Within r2SCAN+rVV10, monoclinic N2S3O2 [No. 15] is found to have a hole mass (at 14° from a) of 1.0 m_e, a hole mass (along b) of 2.5 m_e and a hole mass (at 14° from the normal to the ab plane) of 2.8 m_e.
Within DFT (r2SCAN), tetragonal Ca2Ni4GeSi3 [No. 115] is found to have a mean Bader basin volume (Ca) of 12.4 Å³, a mean Bader basin volume (Ni) of 15.3 Å³, a mean Bader basin volume (Ge) of 16.9 Å³ and a mean Bader basin volume (Si) of 16.5 Å³.
BaZn(CO3)F2 [P63/m] was studied in DFT (r2SCAN), where its quadrupole coupling size (Zn) equals 7.34 MHz, its highest NQR line (Zn) equals 2.20 MHz, its field gradient Vzz (C) equals 3.05 ×10²¹ V/m², its field gradient's asymmetry (C) equals 0.00, its field gradient Vzz (O) equals 11.7 ×10²¹ V/m² and its field gradient's asymmetry (O) equals 0.58.
triclinic C18H28CoN6O12 [No. 2] was studied in hybrid DFT (HSE06), where its calculated band gap equals 3.77 eV.